DFT results

crystal	system	functional	result
layered hexagonal (held flat) Al0.75Sc0.25N with C on 2.08% of the anion sites and O on 2.08% of the anion sites	stress-free, one quasi-random Al36Sc12CN46O cell	r2SCAN+rVV10	mean Bader charge of Al 2.51 e; mean Bader charge of Sc 1.88 e; mean Bader charge of N -2.36 e; mean Bader charge of O -1.61 e; mean Bader charge of C -2.77 e
layered hexagonal (held flat) AlN with O on 6.25% of the anion sites and compensating vacancies on 2.08% of the cation sites	clamped to the wurtzite phase's (0001) plane at +3% biaxial strain, Al47N45O3 cell	r2SCAN+rVV10	mean Bader charge of Al 2.53 e; mean Bader charge of N -2.53 e; mean Bader charge of O -1.76 e
planar-constrained hexagonal h-AlN with 16.7% of the cations replaced by Ca and 16.7% by Sn	stress-free, one quasi-random Al32Ca8Sn8N48 cell	r2SCAN+rVV10	mean Bader charge of Al 2.50 e; mean Bader charge of Ca 1.41 e; mean Bader charge of Sn 2.09 e; mean Bader charge of N -2.25 e
planar-constrained hexagonal h-AlN with 12.5% of the cations replaced by Be and 12.5% by Zr	stress-free, one quasi-random Al36Be6Zr6N48 cell	r2SCAN+rVV10	mean Bader charge of Al 2.52 e; mean Bader charge of Zr 2.30 e; mean Bader charge of Be 1.74 e; mean Bader charge of N -2.39 e
monoclinic ZrO2 of space group P21/c doped with Al at a 6.25% cation-site fraction and H at a 3.12% anion-site fraction	stress-free, one quasi-random Zr30Al2O62H2 cell	r2SCAN+rVV10	mean Bader charge of Al 2.59 e; mean Bader charge of Zr 2.67 e; mean Bader charge of O -1.36 e; mean Bader charge of H -0.60 e
layered hexagonal (held flat) AlN with Zn on 8.33% of the cation sites and Zr on 8.33% of the cation sites	clamped to the wurtzite phase's (0001) plane at +2% biaxial strain, one quasi-random Al40Zn4Zr4N48 cell	r2SCAN+rVV10	mean Bader charge of Al 2.52 e; mean Bader charge of Zn 1.13 e; mean Bader charge of Zr 2.30 e; mean Bader charge of N -2.39 e
layered hexagonal (held flat) Al0.75Sc0.25N with C on 4.17% of the anion sites and O on 4.17% of the anion sites	stress-free, one quasi-random Al36Sc12C2N44O2 cell	r2SCAN+rVV10	mean Bader charge of Al 2.51 e; mean Bader charge of Sc 1.88 e; mean Bader charge of N -2.37 e; mean Bader charge of O -1.61 e; mean Bader charge of C -2.68 e
Al/Mo co-substituted Pca2₁ HfO2 (Al on 12.5% of cation sites, Mo on 6.25% of cation sites)	stress-free, one quasi-random Hf26Al4Mo2O64 cell	r2SCAN+rVV10	mean Bader charge of Al 2.59 e; mean Bader charge of Hf 2.73 e; mean Bader charge of Mo 2.85 e; mean Bader charge of O -1.36 e
In+Y co-substituted AlN in the zinc blende structure (cation site fractions: In 16.7%, Y 16.7%)	stress-free, one quasi-random Al32In8Y8N48 cell	r2SCAN+rVV10	mean Bader charge of Al 2.48 e; mean Bader charge of Y 1.96 e; mean Bader charge of In 1.47 e; mean Bader charge of N -2.23 e
planar-constrained hexagonal h-AlN with 25% of the cations replaced by Be and 25% by Ge	stress-free, one quasi-random Al24Be12Ge12N48 cell	r2SCAN+rVV10	mean Bader charge of Al 2.52 e; mean Bader charge of Be 1.74 e; mean Bader charge of Ge 2.12 e; mean Bader charge of N -2.23 e
planar-constrained hexagonal h-AlN with 16.7% of the cations replaced by Zn and 16.7% by Hf	clamped to the wurtzite phase's (0001) plane at -2% biaxial strain, one quasi-random Al32Zn8Hf8N48 cell	r2SCAN+rVV10	mean Bader charge of Al 2.51 e; mean Bader charge of Zn 1.09 e; mean Bader charge of Hf 2.32 e; mean Bader charge of N -2.25 e